Simulation summary

Calculations on Cu₂SiO₄ (space group I4̄2d) (+1.6% isotropic strain within the (001) plane) with MS-B86bl (remark: doubtful: the run may have ended in a false, metastable or unconverged electronic or spin state) yield a density of states within about 0.4 eV of the Fermi energy of 0.740 states/eV per atom and a largest on-site spin moment of 0.003 μ_B.
With AM05, we obtain for the calcium nickel silver silicide CaNiAgSi₂ (space group F222) a density of states within about 0.4 eV of the Fermi energy of 0.515 states/eV per atom.